PbTaS2 (space group P63/mmc) by vdW-DF-cx -> energy of formation -0.9 eV per atom
Th2GeP (space group R-3m) by PBEsol -> energy of formation -1.1 eV per atom
Li3CoN2 (space group Immm) by r²SCAN -> energy of formation -0.3 eV per atom
Ba3Au2 (space group P4/mbm) by r²SCAN -> energy of formation -0.6 eV per atom
Th2Pd3Ge4 (space group Cmcm) by r²SCAN -> energy of formation -0.8 eV per atom
YbMgGa (space group P-62m) by r²SCAN -> energy of formation -0.5 eV per atom
Sr2InTaO6 (space group I4/m) by HSE06 -> energy of formation -2.8 eV per atom
KBr2 (space group C2/m) by r2SCAN+rVV10 -> energy of formation -1.3 eV per atom
LiMg2Ga2 (space group R-3m) by PBEsol -> energy of formation -0.1 eV per atom
ScMoAs (space group Pnma) by r²SCAN -> energy of formation -0.8 eV per atom
AuSiAs (space group Cc) by optB86b-vdW -> energy of formation -0.1 eV per atom
Na2AgSn (space group F-43m) by r²SCAN -> energy of formation -0.2 eV per atom